LDA gives an ultrathin sheet of PbZnTe$_{2}$ (P6$_{3}$mc) (number of layers: 2) (remark: doubtful) a conduction band minimum below the vacuum level of 4.27 eV. WC predicts that PbCdTe$_{2}$ (11$\bar{2}$0) (R$\bar{3}$m) (8.8 Å thin film) has a conduction band minimum below the vacuum level of 4.20 eV. HSE06@PBE gives the (100) surface of InAl2PAs2 (Imm2) (4.1 Å film) a conduction band minimum below the vacuum level of 3.39 eV. optB88-vdW gives the (001) surface of Ruddlesden-Popper Ba2PbO4 (I4/mmm) (6.6 Å film) a conduction band minimum below the vacuum level of 1.75 eV. PBEsol gives B1 strontium sulfide (001) (17.9 Å thin film) a conduction band minimum below the vacuum level of 2.29 eV. PBEsol predicts that Hg$_{3}$S$_{2}$Te (11$\bar{2}$0) (P3m1) (4.4 Å thin film) has a conduction band minimum below the vacuum level of 3.92 eV. PBE+D3(BJ) gives an ultrathin sheet of InS (indium monosulfide) (P6$_{3}$/mmc) (number of layers: 2) a conduction band minimum below the vacuum level of 4.74 eV. PBE+D3(BJ) gives an ultrathin sheet of Sb$_{2}$S$_{3}$ (antimony trisulfide) (C2/m) (1L) a conduction band minimum below the vacuum level of 4.71 eV.